With MACE-MPA-0 (machine-learned potential), we obtain for a neutral P vacancy (next to 1 Al, 2 Ga and 1 In) in In2GaAlP4 (space group Pc) (32-atom cell, from the pure elements) a formation energy of 2.48 eV.
Calculations on a Vac_Br⁰ center in a sheet of yttrium bromide (YBr₃) (supercell of 32 atoms, under bromine-rich conditions) with DFT (LDA) (remark: doubtful: it includes the strain energy of another functional's geometry) yield a formation energy of 4.53 eV.
With DFT (LDA), we obtain for a neutral As-on-Ga antisite (site 3 of 5) in Ga5AlAs3Sb3 (space group P3m1) (48-atom cell, from the pure elements) (remark: doubtful: it includes the strain energy of another functional's geometry) a formation energy of 1.36 eV.
With hybrid DFT (HSE06), we obtain for a neutral Sb vacancy in Ti7Nb3Ga3Sb3 (space group P-62m) (32-atom cell, from the pure elements) (remark: doubtful: it includes the strain energy of another functional's geometry) a formation energy of 3.89 eV.
Calculations on a Vac_As⁰ center (3-fold site) in Ba₂MgAl₂As₄ (space group C2/m) (36 atoms per supercell, pure elements as reference) with hybrid DFT (HSE06) (remark: doubtful: it includes the strain energy of another functional's geometry) yield a formation energy of 3.55 eV.
With DFT-PBEsol, we obtain for a Br_Cl⁰ center (site 4 of 6) in FrBrCl₃ (space group P1) (30 atoms per supercell, pure elements as reference) a formation energy of -0.11 eV.
With rev-vdW-DF2, we obtain for a neutral Co vacancy (site 2 of 4) in TiTaIr2Co4 (space group Pmm2) (32-atom cell, from the pure elements) (remark: doubtful: it includes the strain energy of another functional's geometry) a formation energy of 2.42 eV.
With r2SCAN+D3(BJ), we obtain for a neutral Cu interstitial in Cd6SSe2Te3 (space group Pmm2) (24-atom cell, from the pure elements) (remark: doubtful: it includes the strain energy of another functional's geometry) a formation energy of 1.98 eV.
Calculations on a Se_Te⁰ center (site 1 of 2) in ordered HfS₀.₂₅Se₁.₂₅Te₀.₅ (space group P3m1) (36 atoms per supercell, pure elements as reference) with rev-vdW-DF2 yield a formation energy of -0.81 eV.
Calculations on a Cuᵢ⁰ center in Cu₄TlS₃ (space group P4/mmm) (32 atoms per supercell, pure elements as reference) with hybrid DFT (HSE06) (remark: doubtful: it includes the strain energy of another functional's geometry) yield a formation energy of 0.17 eV.
Calculations on a neutral Al-on-In antisite (site 1 of 2) in ScIn2Al3N6 (space group Cm) (36-atom cell, from the pure elements) with hybrid DFT (HSE06) (remark: doubtful: it includes the strain energy of another functional's geometry) yield a formation energy of -3.04 eV.
With optB88-vdW, we obtain for a Cᵢ⁰ center in Zr₄NiS₈ (space group C2/m) (26 atoms per supercell, pure elements as reference) a formation energy of 4.73 eV.
With DFT (r2SCAN), we obtain for a neutral B vacancy in Al3BP2As2 (space group Pmm2) (72-atom cell, from the pure elements) a formation energy of 1.56 eV.
Calculations on a Vac_Rb⁰ center in RbAlC₂O₆ (space group R3̄) (40 atoms per supercell, pure elements as reference) with PET-OMat-S (machine-learned potential) yield a formation energy of 3.92 eV.
With hybrid DFT (HSE06), we obtain for a neutral In vacancy in In6GaN7 (space group R-3) (28-atom cell, from the pure elements) (remark: doubtful: it includes the strain energy of another functional's geometry) a formation energy of 5.26 eV.
With rev-vdW-DF2, we obtain for a S_Sn⁰ center (site 3 of 4) in SnSSe (space group P3m1) (36 atoms per supercell, pure elements as reference) a formation energy of 1.80 eV.
Calculations on a neutral Se vacancy (site 2 of 3) in Zn8S4Se3Te (space group P3m1) (48-atom cell, from the pure elements) with DFT (r2SCAN) yield a formation energy of 3.88 eV.
With SevenNet-l3i5 (machine-learned potential), we obtain for a neutral Br vacancy in Rb2SeF4Br2 (space group I4/mmm) (36-atom cell, from the pure elements) a formation energy of 0.80 eV.
With hybrid DFT (HSE06), we obtain for a Vac_C⁰ center in MgSnC₂O₆ (space group R3̄) (40 atoms per supercell, pure elements as reference) a formation energy of 5.74 eV.
Calculations on a Vac_O⁰ center (site 2 of 4) in Sr₃HfNb₂O₉ (space group P4/mmm) (30 atoms per supercell, pure elements as reference) with DFT (r2SCAN) (remark: doubtful) yield a formation energy of 6.75 eV.
With DFT (r2SCAN), we obtain for a Vac_Cu⁰ center in CsCuC₂ (space group P4₂/mmc) (32 atoms per supercell, pure elements as reference) a formation energy of 3.55 eV.
Calculations on a Liᵢ⁰ center in NbW₃Se₅Te₃ (space group P3m1) (36 atoms per supercell, pure elements as reference) with vdW-DF (remark: doubtful: it includes the strain energy of another functional's geometry) yield a formation energy of -0.29 eV.
With DFT (r2SCAN), we obtain for a Vac_S⁰ center (site 1 of 5) in Pb₃Zn₂S₅ (space group Cm) (30 atoms per supercell, pure elements as reference) a formation energy of 3.78 eV.
With MACE-MPA-0 (machine-learned potential), we obtain for an Al_Ga⁰ center (site 2 of 2) in InGa₄AlN₆ (space group R3) (24 atoms per supercell, pure elements as reference) a formation energy of -1.81 eV.